First-principles data

| Crystal | Space group | Case | Theory | Result |
|---|---|---|---|---|
| PtPdSc$_{2}$Ca | Cmcm, no. 63 | - | MVS | calculated VBM–CBM gap 0.00 eV |
| YNaCs$_{2}$Br$_{6}$ | Fm$\bar{3}$m, no. 225 | fixed Cs$_{2}$NaYCl$_{6}$ cell | r2SCAN meta-GGA | avg. NN distance r$_{NN}$ 2.897 Å; average of the 2 shortest interatomic distances from the Br site 2.684 Å |